compound  system  method  remark  result
α-cristobalite SiO<sub>2</sub>(101) with a surface NH<sub>2</sub> density of 4.9 nm⁻²  etch step (*O)2SiF2 + HF(g) + NH3(g) → (*O)SiF3 + *OH + NH3(g) (HF breaking the Si-O back bond, with NH3 as the proton's relay; once the site has reacted with 1 HF), in-plane cell area of 1.63 nm²  r2SCAN+rVV10  the surface is metastable, as it has a lower form  ZPE contribution to E<sub>coads</sub> of both molecules before reaction 0.15 eV
(0001) face of beta-Si<sub>3</sub>N<sub>4</sub> carrying 6.0 OH and 6.0 NH groups per square nanometer  etch step (*N)2(*NH)Si(OH) + HF(g) + HF(g) → (*N)(*NH)SiF(OH) + *NH + HF(g) (HF breaking the Si-N back bond (to *N), with a second HF as the proton's relay), in-plane cell area of 1.50 nm²  r2SCAN+rVV10  the surface is metastable, as it has a lower form  ZPE contribution to E<sub>coads</sub> of both molecules before reaction 0.16 eV; ZPVE term in ΔE<sub>r</sub> (sep. reactants → sep. products) 0.11 eV